compound	symmetry	case	method	remark	result
Cl_O defect in a-In-Ga-Zn-O with a cation ratio of In:Ga:Zn = 2:3:1	-	-	HISS	a learned potential made the glass; not checked against measurements; the sites that gave a value needn't be typical	σ(ΔE_rxn) over sites for filling V_O from ½Cl2 (q = 0 → +1, E_F = E_C) 0.60 eV; σ(ΔE_rxn) over sites for filling V_O from ½Cl2 (q = +2 → +1, E_F = E_C) 0.74 eV
amorphous Al2O3 with 7.2 OH per nm²	-	reaction O-[C4H12NSi]* + Hf(NMe2)4 → O-Hf(NMe2)3* + [C4H12NSi]NMe2 (Hf(NMe2)4 = tetrakis(dimethylamido)hafnium) at a full inhibitor layer of bis(dimethylamino)dimethylsilane (bound by SiMe2(NMe2)2 + H* → SiC4H12N* + C2H7N; 1.8 per nm²), 1.11 nm² cell, gas at 10 Pa	transition-state theory on optB88-vdW//r²SCAN+rVV10	not checked against measurements; from a constrained structure, not a true saddle; one patch of a glass that a learned potential made; the slab has a lower form; with estimated vibrations	log10[k(250 °C)/s⁻¹] for the adsorbed precursor state reacting -12.8
180° (11-20) wall in R3c-structured LiNbO3	-	Y-type domain wall, biaxial strain of +3% (⊥ c)	PBEsol	-	domain wall thickness 2ξ from a hyperbolic tangent fit 2.6 Å
the reaction C2H2* → CHC* + H* on N/Ti-terminated TiN(100)	-	-	RPBE//rev-vdW-DF2	-	intrinsic activation energy of the surface step, from the adsorbed reactant 0.81 eV; E_TS − E(gas-phase reactant) 0.82 eV
amorphous phase of In-Ga-Zn-O with 1:3:2 cation stoichiometry	-	Zn atom (neighbours O at 1.92, 1.92 and 1.97 Å; H at 1.80 and 1.92 Å; nearest metal Zn at 2.94 Å; 1.8 Å from the defect) at an O vacancy holding two H (charge +1; as two H on metals; the missing O was bonded to 1 In, 1 Ga and 2 Zn; nearest metals Ga at 1.7 Å, Zn at 1.9 Å, Zn at 2.3 Å, In at 2.8 Å and Zn at 3.5 Å)	HSE06 on r²SCAN geometries	a learned potential made the glass; the isotropic part lacks core polarization; this form is never the stable one in HSE06	A_iso(⁶⁷Zn) -11.9 MHz; ⁶⁷Zn HFC tensor principal value of least magnitude 3.2 MHz; ⁶⁷Zn hyperfine coupling A_yy (intermediate-magnitude principal value) -15.2 MHz; ⁶⁷Zn hyperfine coupling A_zz (largest-magnitude principal value) -23.8 MHz
clean (110) facet of W	-	reaction Hf(NMe2)4 → C8H23HfN4* + H* (by C-H scission; Hf(NMe2)4 = tetrakis(dimethylamido)hafnium) at a full inhibitor layer of methanesulfonic acid (bound by MeSO3H → CH3SO3* + ½ H2; 6.1 per nm²), less one molecule per cell,, slab cell with a surface area of 1.48 nm²	optB88-vdW//r²SCAN+rVV10	not checked against measurements; a lower path may exist; an unconfirmed saddle; its electronic state is in doubt; the inhibitors move aside, over an unknown barrier	ΔE‡ (from the adsorbed state) 1.70 eV
reaction cyclo[C(CH(CH3)2)CHCHC(CH3)(O)CHCH]* → cymene* + O* on Ru(10-11)	-	cymene: p-cymene	harmonic transition-state theory on RPBE//rev-vdW-DF2	-	log10 of the forward rate constant in s⁻¹ at 200 °C 9.0; log10 of the forward rate constant in s⁻¹ at 300 °C 9.7; log10 of the forward rate constant in s⁻¹ at 400 °C 10.2; log10 k_b (s⁻¹ per site, unit coverages) at 300 °C -1.1
pair of neutral Cs and Re atoms in vacuum	-	energies in the center-of-mass system, collision at zero impact parameter, lowest state found	scalar-relativistic MP2	not checked against measurements	r_min(E = 300 eV) 1.022 Å; r_min(E = 1000 eV) 0.763 Å; r_min(E = 3000 eV) 0.562 Å
Al2Ti	Cmmm	Al-Ti divacancy, with the a axis shorter than b	RPBE + transition-state theory with r²SCAN vibrations	the same calculation in r2SCAN missed its lab check on diffusion in compounds; a lower path may exist	base-10 logarithm of the c-axis defect diffusivity in cm²/s at 300 °C -15.9
gaseous Ti(OiPr)2⁻	-	doublet, anion of: diisopropoxotitanium	ωB97M-V//ωB97X-D3(BJ)	-	electronic spin-state splitting E_quartet − E_doublet 0.70 eV
gaseous ZnH(tBu)	-	name: (tert-butyl)hydridozinc	ωB97X-D3(BJ)	-	ZPVE 3.463 eV
beta-trisilicon tetranitride	-	(P_Si–Ge_Si) defect complex, in the q = -1 charge state	r²SCAN	such values missed their lab check	initial-state N 1s core-level binding energy shift relative to the pristine crystal for an atom 3.0 Å from the defect center -0.34 eV; initial-state N 1s core-level binding energy shift relative to the pristine crystal for an atom 3.3 Å from the defect center -0.35 eV; initial-state Si 2p core-level binding energy shift relative to the pristine crystal, averaged over 2 atoms at 3.5 Å from the defect center (lower value of 2 inequivalent site types at that distance) -1.48 eV; initial-state Si 2p core-level binding energy shift relative to the pristine crystal, averaged over 2 atoms at 3.5 Å from the defect center (higher value of 2 inequivalent site types at that distance) -0.38 eV; initial-state chemical shift of the nitrogen 1s binding energy, referenced to the perfect host, for the atom with the 3rd highest value among 3 distinct kinds located 3.6 Å from the centre of the defect -0.77 eV; N 1s BE shift vs. defect-free bulk in the initial-state approximation (single atom 3.6 Å from the defect centre, 2nd highest in value of 3 environments at this distance) -0.69 eV